Calculated properties

The reaction CoCp(CO)2 → Co(CO)2* + C5H5* (CoCp(CO)2 = dicarbonyl(cyclopentadienyl)cobalt) on a-HfO2 with a surface OH coverage of 6.7 per nm² (surface cell area 1.19 nm², p = 10 Pa) was studied in transition-state theory on optB88-vdW//r2SCAN+rVV10 (remark: r2SCAN+rVV10 missed its lab check on sticking probabilities; a lower path may exist; one patch of a glass that a learned potential made; the saddle may be that of another motion; with estimated vibrations), where its lg(k/s⁻¹) for the reaction starting from the adsorbed state, 250 °C equals -7.8.
H2O adsorbed on a full inhibitor layer of butylphosphonic acid (bound by BuPO3H2 → PC4H10O3* + ½ H2; 5.4 per nm²) on bare Co(0001) (1.47 nm² cell) was studied in r2SCAN+rVV10, where its Δμ_z of the cell on adsorption, with z along the outward normal and positive meaning positive end outward equals 0.14 e Å, its Δφ on adsorption equals -0.17 eV, its ΔZPE for adsorption equals 0.12 eV and its harmonic adsorption entropy at 250 °C and 1 bar equals -167 J/(mol K).
The reaction [C6H5N]H* + InCp → [C6H5N]In* + CpH (InCp = (cyclopentadienyl)indium) at a full inhibitor layer of aniline (bound by aniline + OH* → C6H6N* + H2O; 4.5 per nm²) on a-Al2O3 with a surface OH coverage of 7.2 per nm² (surface cell area 1.11 nm², p = 10 Pa) was studied in transition-state theory on HSE06-D3(BJ)//r2SCAN+rVV10 (remark: not checked against measurements; from a constrained structure, not a true saddle; one patch of a glass that a learned potential made; the slab has a lower form; with estimated vibrations), where its lg(k/s⁻¹) for the reaction starting from the adsorbed state, 250 °C equals -23.0.
The reaction [C2H3O2]* + CoCp(CO)2 → [C2H3O2]Co(C5H5)(CO)* + CO (CoCp(CO)2 = dicarbonyl(cyclopentadienyl)cobalt) at a full inhibitor layer of acetic acid (bound by AcOH → C2H3O2* + ½ H2; 6.7 per nm²), less one molecule per cell, on bare Cu(111) slab (supercell area of 1.48 nm²) was studied in r2SCAN+rVV10 (remark: not checked against measurements; its electronic state is in doubt), where its apparent activation energy relative to the separated reactants equals 1.09 eV and its transition-state energy relative to the adsorbed state equals 1.79 eV.
Within transition-state theory on optB88-vdW//r2SCAN+rVV10, the reaction Hf(NMe2)4 → Hf(NMe2)3* + NMe2* (Hf(NMe2)4 = tetrakis(dimethylamido)hafnium) at a full inhibitor layer of phenylphosphonic acid (bound by PhPO3H2 → PC6H6O3* + ½ H2; 2.0 per nm²) on bare W(110) slab (surface cell area 1.48 nm², p = 10 Pa) (remark: not checked against measurements; from a constrained structure, not a true saddle; other bonds change too; with estimated vibrations) is found to have a log₁₀ of the net reaction rate per surface site (s⁻¹) at 150 °C, side reactions ignored of -24.0, a log₁₀ of the net reaction rate per surface site (s⁻¹) at 250 °C, side reactions ignored of -20.8 and a log₁₀ of the net reaction rate per surface site (s⁻¹) at 350 °C, side reactions ignored of -18.5.
Within transition-state theory on rev-vdW-DF2//r2SCAN+rVV10, the reaction MoO2Br* + H2 → MoHO2* + HBr on amorphous TiO2 with 4.1 OH nm⁻² after the reaction O-H* + MoO2Br2 → O-MoO2Br* + HBr (surface cell area 1.46 nm², p = 10 Pa) (remark: not checked against measurements; one patch of a glass that a learned potential made; the precursor's own reaction is doubtful) is found to have a log₁₀ of the net reaction rate per surface site (s⁻¹) at 150 °C, side reactions ignored of -11.7, a log₁₀ of the net reaction rate per surface site (s⁻¹) at 250 °C, side reactions ignored of -9.0, a log₁₀ of the net reaction rate per surface site (s⁻¹) at 350 °C, side reactions ignored of -7.2 and a log₁₀ of the net reaction rate per surface site (s⁻¹) at 450 °C, side reactions ignored of -5.9.
The reaction O-H* + SiMe3(NMe2) → O-SiMe3* + HNMe2 (SiMe3(NMe2) = (dimethylamino)trimethylsilane) on a-Ta2O5 with a surface OH coverage of 4.7 per nm² (surface cell area 1.27 nm², p = 10 Pa) was studied in transition-state theory on HSE06-D3(BJ)//r2SCAN+rVV10 (remark: not checked against measurements; one patch of a glass that a learned potential made; the slab has a lower form), where its −k_B d ln k_des/d(1/T) of the gaseous product at 250 °C equals 0.41 eV.
The reaction O-H* + MoO2Cl2 → O-MoO2Cl* + HCl at a full inhibitor layer of aniline (bound by aniline + OH* → C6H6N* + H2O; 3.6 per nm²) on model of the native oxide film on cobalt, wurtzite CoO(0001) with bridging OH at a surface density of 5.7 nm⁻² (supercell area of 1.40 nm²) was studied in r2SCAN+rVV10 (remark: not checked against measurements), where its apparent activation energy relative to the separated reactants equals -1.19 eV, its transition-state energy relative to the adsorbed state equals 0.76 eV, its change in transition-state energy on inhibition, inhibited minus uninhibited, most favourable site on each surface equals 0.45 eV, its adsorbed-product state energy with respect to the isolated reactants equals -1.59 eV and its ΔE_r for non-interacting reactants going to non-interacting products equals -1.12 eV.
MoCl5 adsorbed on a full inhibitor layer of (dimethylamino)trimethylsilane (bound by SiMe3(NMe2) → SiC5H14N* + ½ H2; 2.2 per nm²), less one molecule per cell, on bare Ru(10-10) slab (supercell area of 0.92 nm²) was studied in transition-state theory on rev-vdW-DF2//r2SCAN+rVV10 (remark: not checked against measurements; its electronic state is in doubt; r2SCAN+rVV10's magnetism here may be an artefact; the inhibitors move aside, over an unknown barrier; with estimated vibrations), where its k_B T² d ln k_des/dT for molecular desorption at 400 °C equals 5.92 eV, its log10 of the rate coefficient for molecular desorption in s⁻¹ at 250 °C equals -37.9, its log10 of the rate coefficient for molecular desorption in s⁻¹ at 400 °C equals -25.2 and its log10 of the rate coefficient for molecular desorption in s⁻¹ at 550 °C equals -17.2.
The reaction Ru(dmbd)(CO)3 → Ru(dmbd)(CO)2* + CO (Ru(dmbd)(CO)3 = tricarbonyl(2,3-dimethylbutadiene)ruthenium) on a-Si3N4 with 4.3 F/nm² and 4.3 NH/nm² (supercell area of 1.16 nm²) was studied in HSE06-D3(BJ)//r2SCAN+rVV10 (remark: r2SCAN+rVV10 missed its lab check on barriers; a higher saddle may lie on the way; an unconfirmed saddle; its edge-sharing tetrahedra may be unusually reactive; one patch of a glass that a learned potential made; the slab has a lower form), where its transition-state energy relative to the adsorbed state equals 1.77 eV and its apparent activation energy relative to the separated reactants equals 0.86 eV.
(cyclopentadienyl)tris(dimethylamido)zirconium adsorbed on a full inhibitor layer of butanethiol (bound by BuSH → C4H9S* + ½ H2; 5.6 per nm²), less one molecule per cell, on bare TiN(100) surface (supercell area of 1.78 nm²) was studied in r2SCAN+rVV10 (remark: not checked against measurements; its electronic state is in doubt; the reference layer relaxed to a lower form), where its adsorption energy for molecular (undissociated) adsorption, negative if favourable equals -0.64 eV.
The reaction Ru(PhEt)(Et-chd) → Ru(PhEt)* + Et-chd (with further changes of bonds; Ru(PhEt)(Et-chd) = (1-ethyl-1,4-cyclohexadiene)(ethylbenzene)ruthenium) on OH-terminated 4H-SiC(0001) (one OH per surface Si atom) (surface cell area 0.98 nm², p = 10 Pa) was studied in transition-state theory on rev-vdW-DF2//r2SCAN+rVV10 (remark: this method missed its lab check on sticking probabilities; a lower path may exist; crowded by its periodic images; from a constrained structure, not a true saddle; on the hexagonally stacked one of this polytype's two terraces; with estimated vibrations), where its Arrhenius activation energy of the reaction from the adsorbed state at 250 °C equals 2.76 eV and its lg(k/s⁻¹) for the reaction starting from the adsorbed state, 250 °C equals -13.7.
Within transition-state theory on r2SCAN+rVV10, the reaction Si(OH)(OtBu)3 → C12H27O4Si* + H* (by O-H scission, and then H2O leaves to the gas; Si(OH)(OtBu)3 = tris(tert-butoxy)(hydroxy)silane) at a full inhibitor layer of (dimethylamino)trimethylsilane (bound by SiMe3(NMe2) + H* → SiC3H9* + C2H7N; 2.8 per nm²) on a-SiO2 with a surface OH coverage of 4.1 per nm² (surface cell area 1.45 nm², p = 10 Pa) (remark: not checked against measurements; a higher saddle may lie on the way; an unconfirmed saddle; one patch of a glass that a learned potential made; the slab has a lower form; with estimated vibrations) is found to have a log10 of the prefactor of the reaction from the adsorbed state in s⁻¹ at 250 °C of 12.5 and a lg(k/s⁻¹) for the reaction starting from the adsorbed state, 250 °C of -14.1.
The reaction O-H* + HfCl4 → O-HfCl3* + HCl at a full inhibitor layer of (dimethylamino)trimethylsilane (bound by SiMe3(NMe2) + H* → SiC3H9* + C2H7N; 2.8 per nm²) on OH-terminated wurtzite ZnO(0001) with a bridging hydroxyl density of 5.6 nm⁻² (surface cell area 1.44 nm², p = 10 Pa) was studied in transition-state theory on HSE06-D3(BJ)//r2SCAN+rVV10 (remark: not checked against measurements; a surface atom is drawn up, over an unknown barrier; from a constrained structure, not a true saddle; other bonds change too; the polar slab has an unscreened field; the top may be a constrained point on the way into the layer; with estimated vibrations), where its log₁₀ of the net reaction rate per surface site (s⁻¹) at 150 °C, side reactions ignored equals -3.2, its log₁₀ of the net reaction rate per surface site (s⁻¹) at 250 °C, side reactions ignored equals -2.7 and its log₁₀ of the net reaction rate per surface site (s⁻¹) at 350 °C, side reactions ignored equals -2.3.
The reaction MoO2Cl2 → MoOCl2* + O* at a full inhibitor layer of ethanol (bound by EtOH → C2H5O* + H*; 5.1 per nm²) on bare C54-phase TiSi2(001) (surface cell area 1.57 nm², p = 10 Pa) was studied in transition-state theory on optB88-vdW//r2SCAN+rVV10 (remark: not checked against measurements; from a constrained structure, not a true saddle; the inhibitors move aside, over an unknown barrier; the product can fall back, so it assumes a further step that takes 1 s; the slab has a lower form; the top may be a constrained point on the way into the layer; with estimated vibrations), where its log₁₀ of the net reaction rate per surface site (s⁻¹) at 250 °C, side reactions ignored equals -0.2.
Within transition-state theory on optB88-vdW//r2SCAN+rVV10, the reaction InCp → C5H4In* + H* (by C-H scission; InCp = (cyclopentadienyl)indium) at a full inhibitor layer of aniline (bound by aniline → C6H6N* + ½ H2; 2.6 per nm²) on bare Mo(110) slab (surface cell area 1.54 nm², p = 10 Pa) (remark: not checked against measurements; an unconfirmed saddle; the inhibitors move aside, over an unknown barrier; with estimated vibrations) is found to have a lg(k/s⁻¹) for the reaction starting from the adsorbed state, 250 °C of -4.2.